Simulation summary

Q: What does DFT (r2SCAN) give for Bi₂GaO₅ (C2/c, No. 15)?
A: The volume is 15.5 Å³/atom.

Task: estimate the Eliashberg theory (on r²SCAN's linear response, with PBEsol's spin-orbit correction) result for Th2InN (P4/nmm) (spin-orbit: if heavy).
Answer: superconducting temperature by isotropic Eliashberg theory 0.1 K, superconducting temperature by anisotropic Eliashberg theory in r2SCAN, with any correction for spin-orbit coupling 0.3 K, electron-phonon coupling λ 0.37, logarithmic mean energy of the phonons that couple in r2SCAN, with any correction for spin-orbit coupling 14.3 meV, Sommerfeld coefficient γ in r2SCAN, with any correction for spin-orbit coupling 6.35 mJ/(mol K²) and London penetration depth without defects 94 nm

Task: estimate the hybrid DFT (HSE06) result for rhombohedral perovskite KNbO₃.
Answer: computed band gap 3.68 eV

Task: estimate the r²SCAN's bands fitted to HSE06's (with spin-orbit coupling) result for Bi2SeS2 (R3m).
Answer: band gap of the bands used, in HSE06 with spin-orbit coupling 0.39 eV

Task: estimate the DFT (r2SCAN) result for the (101̄1) surface of C₃ScW₂ (P6₃/mmc, No. 194).
Answer: surface energy 2.92 J/m2

Q: What does r²SCAN+rVV10 give for InNb₄Zr₃ (P4/mmm, No. 123)?
A: The bulk modulus is 128 GPa.

Q: What does hybrid DFT (HSE06) give for Be₃Se₄Zn (P4̄3m, No. 215) (temperature: 300)?
A: The lattice thermal conductivity in its best direction at 300 K by the Boltzmann equation in HSE06 is 29.30 W/(m K), the mean lattice thermal conductivity with one isotope of each element at 300 K by the Boltzmann equation in HSE06 is 33.97 W/(m K), the share of the heat-carrying phonons' scattering that is by four-phonon collisions at 300 K by the Boltzmann equation in HSE06 is 6.3 %, the free path beyond which half of the heat is carried at 300 K by the Boltzmann equation in HSE06 is 176.3 nm, the lattice thermal conductivity along a at 300 K by the Boltzmann equation in HSE06 is 29.30 W/(m K) and the lattice thermal conductivity along b at 300 K by the Boltzmann equation in HSE06 is 29.30 W/(m K).

Q: What does r²SCAN+rVV10 give for ordered Sn₀.₅Ge₀.₅Se₀.₅S₀.₅ (P2₁/m, No. 11)?
A: The lattice thermal conductivity in its best direction at 300 K by the Boltzmann equation in r2SCAN is 5.85 W/(m K).

Q: What does rev-vdW-DF2 give for GeSbSe (P3̄m1, No. 164)?
A: The volume is 26.7 Å³/atom.

Task: estimate the DFT (r2SCAN) result for the (110) surface of Au₂CuNbSe₃Te (Cm, No. 8).
Answer: surface energy 0.35 J/m2

Task: estimate the r²SCAN+rVV10 result for CsInRbSb₂ (Pnma, No. 62).
Answer: shear modulus 6 GPa and Young's modulus 16 GPa

Task: estimate the r²SCAN+U result for La₂NiO₄ (Immm, No. 71).
Answer: energy of formation -2.96 eV/atom

Task: estimate the DFT (r2SCAN) result for BeP₂Si (Pna2₁, No. 33).
Answer: static permittivity 9.9

Q: What does r²SCAN, intrinsic part, bands filled at 300 K give for Pt₂Tc (P3̄m1, No. 164)?
A: The spin Hall conductivity in r2SCAN with the spin along its own flow is 297 ħ/e S/cm and the spin Hall conductivity in r2SCAN is 898 ħ/e S/cm.

Q: What does DFT (r2SCAN) give for the (311̄) surface of ScSe₂Tb (C2/m, No. 12)?
A: The surface energy is 0.57 J/m2.

Task: estimate the r²SCAN+U result for CuNa₂O₂ (Immm, No. 71).
Answer: bulk modulus 74 GPa